Compound, System, Method, Remark, ⁷¹Ga quadrupolar coupling constant C_Q [MHz]
amorphous 3:2:1 indium-gallium-zinc oxide, "Ga atom (bonded to 4 O; 3.41 Å from the defect) at an O vacancy (charge 0; the missing O was bonded to 1 In, 1 Ga and 1 Zn; nearest metals Zn at 1.5 Å, Ga at 1.7 Å, In at 2.5 Å, In at 3.1 Å and Ga at 3.4 Å)", HSE06 on r²SCAN geometries, such values missed their lab check; a learned potential made the glass, -21.5